compound & symmetry & system & functional & remark & density of states N(E) averaged over approximately E_F ± 0.4 eV [states/eV per atom] & spin polarization near the Fermi level [%] & net spin magnetisation per cell [Bohr magnetons] & largest local spin magnetic moment μ_spin [Bohr magnetons] \\
\hline
W2V2S7Se & Cm & neutral V vacancy (site 1 of 2), 24-atom cell & BEEF-vdW & doubtful: the cell, or its vacuum, may be too small for this result & 0.248 & -0.65 & 0.883 & 0.382 \\